First-principles data

Ge3As2Te6 in R3m, rhombohedral; r2SCAN + spin-orbit coupling (remark: The undoped crystal's own electrons and holes change the coefficient by 10 μV/K or more up to 10²⁰ per cm³ at 300 K, up to 10²⁰ at 600 K and up to 10²⁰ at 900 K, and the second set's often at heavier doping and lower temperature too. Those values hang on the overlap, and on giving electrons and holes the same relaxation time. r2SCAN can close a real gap. HSE06 gives these bands no gap); undoped Seebeck coefficient (300 K) 48 μV/K; undoped Seebeck coefficient (600 K) 36 μV/K; undoped Seebeck coefficient (900 K) 24 μV/K
HgCdTe2 in P-4m2, tetragonal; r2SCAN + spin-orbit coupling (remark: The undoped crystal's own electrons and holes change the coefficient by 10 μV/K or more up to 10¹⁸ per cm³ at 300 K, up to 10¹⁹ at 600 K and up to 10¹⁹ at 900 K, and the second set's often at heavier doping and lower temperature too. Those values, of which some even have their sign reversed, hang on the gap, and on giving electrons and holes the same relaxation time. r2SCAN usually makes a gap too narrow. HSE06 gives these bands a gap of 0.45 eV); undoped Seebeck coefficient (300 K) -128 μV/K; undoped Seebeck coefficient (600 K) -91 μV/K; undoped Seebeck coefficient (900 K) -79 μV/K